MnFeAl12 in Amm2, (010)-oriented surface; r²SCAN; surface energy γ: 1.28 J/m^2
scheelite-type BaWO4 in I41/a; HSE06; theoretical direct band gap: 6.36 eV; theoretical E_g^SOC: 6.27 eV
Cd3Zn2TeSe4 in Imm2, (100) surface; r2SCAN+rVV10; IP: 5.89 eV
K2MoS4 in Pnma; a photovoltaic cell's simulation (drift-diffusion, with HSE06's gap and AMSET on r2SCAN's bands); PCE under a 405 nm laser: 46.9 %; PV cell fill factor under monochromatic laser light at 405 nm: 87 %; short-circuit current density J_sc normalized to laser irradiance at 405 nm: 326 mA/W; open-circuit voltage under 405 nm laser illumination: 1.65 V
Nb4AlC2 in P6_3/mmc; r²SCAN; K_0: 205 GPa
Ti3V2Si3 in P6_3/mcm; r²SCAN; elastic shear modulus: 109 GPa; Young's modulus E: 267 GPa
Ca2YBiO6 in R3; r²SCAN; volume per atom: 14.3 Å3/atom
YIr3 in Pm-3m; r²SCAN; total magnetic moment per atom: 0.00 μB/atom
NdIr3Ga2 in P6/mmm; r²SCAN (remark: 4f moments left out); total magnetic moment per atom: 0.00 μB/atom
pyrochlore Lu2V2O7; r2SCAN+U; volume expansion upon Li insertion: 8.6 %; average lithium insertion voltage: 1.11 V; energy of the Li-filled structure relative to competing phases: 124 meV/atom; avg. E_bind per interstitial Li atom: 1.11 eV
BiPd2Te3 in P-3m1; r2SCAN+DMFT at 600 K with a fixed double counting, paramagnetic; PM-state E_gap (DMFT): 0.0 eV; m*/m_band (DMFT): 1.02; Sommerfeld coefficient γ per formula unit from DMFT: 6.4 mJ/(mol K²); DMFT local moment μ_loc (instantaneous): 0.801 Bohr magnetons; DMFT persistent local moment: 0.05 Bohr magnetons
TaFeAs in Pnma, (101)-oriented surface; r²SCAN; vacuum work function: 4.12 eV
B3 BeSe; HSE06; theoretical energy band gap: 3.49 eV; vs experimental value: band gap = 4.0 eV
CaY2BeO5 in Pnma, (410)-oriented surface; r²SCAN; surface energy γ: 1.20 J/m^2
2H-MoTe2 in P63/mmc; derived from the RPA on the volume (on r2SCAN's orbitals); density (RPA): 7.57 g/cc; vs experimental value: density = 7.7 g/cm³ (hexagonal, 298 K)
V5GaC2 in Immm; r²SCAN; volume per atom: 11.3 Å3/atom